First-principles data

When Y2Ni3Cu4 (Fmmm) is calculated with DFT-r2SCAN, the bandwidth of hyperbolic dispersion is 0.00 eV and the mean ε2 over 800–2500 nm (interband only, no Drude term) is 48.

When Ca2Ni4InGe3 (P-4m2) is calculated with DFT-r2SCAN, the imaginary part of the interband dielectric function at 0.5 eV is 79, the imaginary part of the interband dielectric function at 0.75 eV is 46, the imaginary part of the interband dielectric function at 1 eV is 29, the imaginary part of the interband dielectric function at 1.25 eV is 23, the imaginary part of the interband dielectric function at 1.5 eV is 15 and the imaginary part of the interband dielectric function at 2 eV is 13.

When SrMnTi(PO4)3 (Cc, monoclinic) is calculated with r2SCAN+U, the enthalpy of formation is -2.77 eV per atom.

When Sc2Rh3Pt3 (Pmmm, orthorhombic) is calculated with DFT-r2SCAN, the electronic DOS at the Fermi energy is 0.72 per eV per atom.

When Cs2LiInF6 (Fm-3m, cubic) is calculated with DFT-r2SCAN, the cell volume per atom is 16.4 Å³ per atom.

When CsRbGa2As2O7 (Imm2, orthorhombic) is calculated with DFT-HSE06, the theoretical bandgap energy is 4.96 eV.

We ran DFT-r2SCAN on HfNi3Zn9 (C2/m) and found that its nearest-neighbour Ni–Zn distance is 2.42 Å and its nearest-neighbour Hf–Zn distance is 2.90 Å.

We ran DFT-r2SCAN on YMg2Sn3 (Cmmm, orthorhombic) and found that its imaginary part of the interband dielectric function at 0.5 eV is 97, its imaginary part of the interband dielectric function at 0.75 eV is 54, its imaginary part of the interband dielectric function at 1 eV is 40, its imaginary part of the interband dielectric function at 1.25 eV is 31, its imaginary part of the interband dielectric function at 1.5 eV is 24 and its imaginary part of the interband dielectric function at 2 eV is 17.